Calculated properties

We ran GGA-PBEsol on the (010) facet of MgPd6Ag5 in Cmmm, no. 65 (12.0 Å thick layer) (remark: doubtful) and found that its density of states within about 0.2 eV of the Fermi level is 0.391 states/eV per atom. We ran vdW-DF2 on CaCu2Zn2 in I4/mmm, no. 139 and found that its density of states within about 0.4 eV of the Fermi level is 0.467 states/eV per atom. When the (110) facet of V2TaNb2C5 in C2/m, no. 12 (11.6 Å thick layer) is calculated with HSE (remark: doubtful: it includes the strain energy of another functional's geometry), the surface energy is 3.19 J/m². When the (110) surface of La2AsSe in P4/mmm (6.1 Å film) is calculated with PET-MAD-S 1.6 (machine-learned potential), the surface energy is 0.67 J/m². When a cadmium-on-zinc substitution in KLiZnO2 in C2/m, no. 12 (1 out of 6) is calculated with GGA-PBEsol, the calculated widest gap near the Fermi level is 2.066 eV and the calculated gap between filled and empty levels is 2.066 eV. We ran HSE on a neutral yttrium-on-scandium antisite in YScAl2N4 in C2/m, no. 12 (cell size N_atoms = 32) and found that its calculated widest gap near the Fermi level is 1.835 eV and its calculated gap between filled and empty levels is 1.835 eV. We ran r²SCAN on a neutral ruthenium monovacancy (next to 5 Pt and 7 Ru) in Ru5Pt3 in Cmm2, no. 35 (cell size N_atoms = 32) and found that its mean outward shift of the defect site's first shell of neighbours is -0.011 Å and its largest shift of a host atom is 0.087 Å. When the (101) surface of Ba5CaMg4 in P4/mmm (16.7 Å film) is calculated with GGA-PBEsol, the surface energy is 0.53 J/m². When a 2D slab of CdAt2 in R-3m, no. 166 (2 monolayers) is calculated with rVV10, the calculated band gap is 1.40 eV. When a nitrogen-on-oxygen substitution in Y2Sc6O in Fm-3m, no. 225 (1 out of 4) is calculated with HSE, the density of states within about 0.4 eV of the Fermi level is 1.201 states/eV per atom. We ran MS1 on the (111) facet of L12 YPd3 (7.0 Å thick layer) (remark: doubtful: it includes the strain energy of another functional's geometry) and found that its surface energy is 1.47 J/m². When TaCoRu in Imma, no. 74 is calculated with PET-OMat-S (machine-learned potential), the volume is 14.1 Å³ per atom. We ran HSE on a neutral Si vacancy (site 3 of 3) in Ca2Ni3ZnSi4 in P-4m2 (30-atom cell) and found that its density of states within about 0.4 eV of the Fermi level is 0.355 states/eV per atom. When BaMn2C2 in I4/mmm, no. 139 is calculated with optPBE-vdW, the density of states within about 0.2 eV of the Fermi level is 0.680 states/eV per atom, the spin polarisation near the Fermi level is -15.85 % and the largest spin moment on one atom is 0.975 μB. We ran TM on a platinum-on-rhodium substitution (next to 3 Ge and 8 Zn) in ordered RhZn2Ge0.5Si0.5 in P-6m2, no. 187 (1 out of 8) (remark: doubtful: it includes the strain energy of another functional's geometry) and found that its substitution energy is 0.10 eV. We ran HSE on the (100) surface of AgCuAl2Te4 in I-42m (12.1 Å film) and found that its calculated band gap is 1.38 eV. We ran DD-RSH-CAM on an antimony-on-silicon substitution in andalusite (Al2SiO5) (1 out of 4) and found that its calculated gap between filled and empty levels is 3.921 eV and its net spin moment of the cell is 1 μB. We ran r²SCAN on a neutral cobalt interstitial in CoHfF6 in Fm-3m, no. 225 (relative to the pure elements, supercell of 32 atoms) and found that its formation energy is 3.56 eV. When ordered BaIn0.5Ga1.5O4 in R-3m, no. 166 is calculated with MACE-MPA-0 (machine-learned potential) (remark: doubtful: the cell and its end members may not have kept one structure), the energy of mixing from BaIn2O4 and BaGa2O4 in the Fd-3m structure is 2.745 meV/atom. When ordered PdSnTe3.5Se0.5 in P1, no. 1 is calculated with HSE (remark: doubtful: it includes the strain energy of another functional's geometry), the energy of mixing from PdSnSe4 and PdSnTe4 in the P21/c structure is -2.857 meV/atom. We ran DFT-LDA on a bismuth-on-tungsten substitution (site 1 of 4) in ordered WSe1.5Te0.5 in Pmm2, no. 25 (1 out of 8) (remark: doubtful) and found that its net spin moment of the cell is 0.191 μB and its largest spin moment on one atom is 0.036 μB. We ran rev-vdW-DF2 on a (101) thin film of PtIn2 (roughly 11 Å in thickness, outermost In sites occupied by Al) and found that its work function is 4.53 eV. We ran r²SCAN on a palladium-on-cobalt substitution in Co2ZnGe in P4/mmm, no. 123 (1 out of 16) and found that its substitution energy is -1.09 eV. We ran r²SCAN on the (110) surface of Au2CuSn4 in C2/m (3.9 Å film) and found that its surface energy is 0.61 J/m². We ran DFT-LDA on a sulfur-on-oxygen substitution (site 2 of 3) in BaWO4 in P21/m, no. 11 (1 out of 16) (remark: doubtful: it includes the strain energy of another functional's geometry) and found that its substitution energy is 2.96 eV. We ran B3LYP on Mn substituting for Sn in pyrite-type SnO2 in Pa-3 (1 in 16) and found that its calculated widest gap near the Fermi level is 2.811 eV, its calculated gap between filled and empty levels is 2.811 eV, its net spin moment of the cell is 3 μB and its largest spin moment on one atom is 2.853 μB. Measurements on undoped SnO2 (phase not stated) find a band gap of 3.6 eV (macroscopic bulk). When the (001) facet of Ag6Al in C2/m, no. 12 (12.6 Å thick layer) is calculated with HSE, the density of states within about 0.2 eV of the Fermi level is 0.235 states/eV per atom. When Ru substituting for Fe (site 5 of 5) in Fe5Co7 in P3m1 (20% Ru) is calculated with GAM, the density of states within about 0.4 eV of the Fermi level is 1.117 states/eV per atom, the spin polarisation near the Fermi level is -62.42 %, the net spin moment of the cell is 22.4 μB and the largest spin moment on one atom is 2.713 μB. When the (110) facet of Sr4YTe5 in I4/m, no. 87 (21.7 Å thick layer) is calculated with r²SCAN, the density of states within about 0.2 eV of the Fermi level is 0.329 states/eV per atom. We ran HSE on Mg2CuPt11Ga2 in Cm (close pair) (remark: doubtful: it includes the strain energy of another functional's geometry) and found that its interaction energy of the pair (negative for attraction) is -0.223 eV. We ran HSE on a gallium-on-silicon substitution in LaAu6Si2 in P4/mmm, no. 123 (1 out of 8) and found that its substitution energy is -0.20 eV. When a neutral platinum monovacancy in Nb2PtSi2 in C2/m, no. 12 (cell size N_atoms = 30) is calculated with r2SCAN+rVV10 (remark: doubtful: the average over energy may be far from the value at the Fermi level itself, and can even change the other way), the density of states within about 0.4 eV of the Fermi level is 0.377 states/eV per atom.